Calculated properties

BaCo2N2, (101) film, about 8 Å thick (on the ordered crystal's own axes) by GGA-PBEsol -> D(E) averaged from about 0.2 eV below to about 0.2 eV above E_F 0.494 states/eV per atom